When an aluminum dopant on a zinc site in La$_2$ZnCrO$_6$ in R$\bar{3}$ (on 1 of 4 sublattice sites) is calculated with r²SCAN, the a is 5.533 Å, the lattice parameter c is 13.31 Å, the avg. dopant–NN distance (6 neighbors) is 1.924 Å and the relative change in mean atomic volume is -1.102 %. When Fe6CoNi5Pt2 in Amm2 is calculated with SevenNet-0 (machine-learned potential), the maximum zone-centre phonon frequency ω$_{max}$ of the modelled cell is 245.8 cm^-1. When GeSiC$_3$ in Cm is calculated with r²SCAN, the N(E) within ~0.4 eV of E$_F$ is 0.079 states/eV per atom. When a neutral hydrogen interstitial in ordered SnGe$_{1.5}$Si$_{0.5}$N$_4$ in R3m (28-atom supercell, elemental reference states) is calculated with r2SCAN+D3(BJ), the E$_f$ is 1.72 eV. We ran r2SCAN+SOC on NbPtSi in Pnma and found that its calculated E$_g$ is 0.00 eV. We ran r²SCAN on a neutral hydrogen interstitial in V$_3$NiO$_8$ in C2 (24-atom supercell, elemental reference states) (remark: doubtful: it includes the strain energy of another functional's geometry) and found that its E$_f$ is 0.02 eV. When ordered Cd$_{0.2}$Hg$_{0.6}$Zn$_{0.2}$Te in Imm2 is calculated with Stillinger-Weber (force field) (remark: without LO-TO splitting), the highest phonon wavenumber at q = 0 (without LO–TO splitting) is 257 cm^-1. When the (010) surface of RbLiCdS$_2$ in C2/m (4.2 Å thick) is calculated with HSE, the specific surface energy is 0.35 J/m2. When the (100) surface of ordered CdS$_{0.2}$Se$_{0.8}$ in I$\bar{4}$m2 (4.3 Å thick) is calculated with PET-MAD-S 1.6 (machine-learned potential), the specific surface energy is 0.32 J/m2. We ran r²SCAN on ZnPb$_4$Se$_4$Te in I4mm and found that its calculated E$_g$ is 0.52 eV. When the (100) surface of Zr$_2$Ti$_4$MoN$_7$ in C2/m (9.6 Å thick) is calculated with MS0, the WF is 2.83 eV. We ran r²SCAN on the (010) surface of K$_2$CdO$_2$ in Pbcn (6.1 Å thick) (remark: doubtful: the cells may differ in a second way, such as a distortion that only some of them made, so their differences needn't come from the stated change) and found that its E$_{vac}$ − E$_{CBM}$ is 1.59 eV. When TiGeO$_4$ in I4$_1$md is calculated with r2SCAN-L, the calculated widest band gap in the vicinity of the Fermi level is 1.570 eV and the calculated HOMO-LUMO gap is 1.570 eV. When La4PoTe3 in Pm-3m is calculated with PET-MAD-S 1.6 (machine-learned potential), the maximum zone-centre phonon frequency ω$_{max}$ of the modelled cell is 136.9 cm^-1 and the LaPo–LaTe mixing energy (Fm$\bar{3}$m endmembers as reference) is 15.66 meV per atom. We ran rev-vdW-DF2 on the (111) surface of Mg$_6$Ga$_2$N in Fm$\bar{3}$m (5.0 Å thick) and found that its WF is 4.01 eV. When the (100) surface of CuAl2-type Cr$_2$B (5.1 Å thick) is calculated with PBEsol+SOC (remark: doubtful), the maximum on-site orbital magnetic moment (absolute value) is 0.019 μB. When Ca$_4$CdAu$_3$Zn$_8$ in Cm is calculated with GGA-PBEsol, the mean interatomic distance between gold and its 9 nearest neighbouring atoms is 2.815 Å and the mean interatomic distance between cadmium and its 9 nearest neighbouring atoms is 2.873 Å. We ran optB88-vdW on the (11$\bar{2}$0) surface of BaSc$_2$S$_3$ in P$\bar{3}$m1 (5.7 Å thick) and found that its N(E) within ~0.2 eV of E$_F$ is 0.553 states/eV per atom. When the (100) surface of ordered In$_{0.8}$Ga$_{0.2}$As$_{0.2}$Sb$_{0.8}$ in Imm2 (9.0 Å thick) is calculated with DFT-LDA (remark: doubtful: it includes the strain energy of another functional's geometry), the specific surface energy is 0.54 J/m2. We ran r²SCAN on the (11$\bar{2}$0) surface of CoNiCu$_6$ in P3m1 (5.0 Å thick) and found that its WF is 4.42 eV. When a tin dopant on a chromium site (site 2 of 4) in ordered CrW$_{0.5}$Mo$_{0.5}$N$_2$ in P3m1 (Sn doping level: 25%) is calculated with GGA-PBEsol (remark: doubtful), the avg. dopant–NN distance (6 neighbors) is 2.647 Å and the relative change in mean atomic volume is 11.95 %. When MoAl$_3$Cu$_2$ in Imm2 is calculated with PET-OMat-S (machine-learned potential), the heat of formation is -0.18 eV per atom. We ran SOGGA on a neutral Zn vacancy (8-fold site) in Y4Zn3In in R-3m (32-atom cell, from the pure elements) (remark: doubtful: it includes the strain energy of another functional's geometry) and found that its E$_f$ is 1.61 eV. We ran PBEsol+DMFT on W2V2S5Se3 in P3m1, #156 and found that its largest local d moment surviving at long times in the paramagnet is 0.544 μB and its largest instantaneous d-shell magnetic moment is 1.847 μB. When the (110) surface of InSn$_3$Se$_4$ in P4/mmm (14.8 Å thick) is calculated with HSE (remark: doubtful: it includes the strain energy of another functional's geometry), the specific surface energy is 0.17 J/m2. We ran GGA-PBEsol on the (100) surface of La$_3$Pd$_2$Si$_2$N$_3$ in I4/mmm (7.7 Å thick) and found that its specific surface energy is 1.28 J/m2. We ran GGA-PBEsol on an indium dopant on a bismuth site in Zr$_6$Bi$_2$As in P31m (on 1 of 6 sublattice sites) and found that its N(E) within ~0.4 eV of E$_F$ is 0.743 states/eV per atom. When a sheet of Sr2SnI6 in C2/m (2 layers) is calculated with DFT-LDA, the direction-averaged hole mass m$_h$ (harmonic mean) is 1.228 m₀. We ran r²SCAN on the neutral molybdenum vacancy (next to 1 S, 2 Se and 3 Te) in a sheet of ordered MoS$_{0.5}$Se$_{0.5}$Te (supercell of 36 atoms) (remark: doubtful) and found that its E$_{vac}$ − E$_{CBM}$ is 4.81 eV. We ran GGA-PBEsol on neutral antisite copper on the silver sublattice in Sc$_4$Pt$_2$AgCu in R$\bar{3}$m (32-atom supercell, elemental reference states) and found that its E$_f$ is 0.01 eV. We ran mTASK on a nanosheet of NbOBr$_2$ in C2 (2L) and found that its IP is 5.89 eV. When Cs2LiCdF6 in Fm-3m is calculated with MS0, the N(E) within ~0.4 eV of E$_F$ is 0.717 states/eV per atom.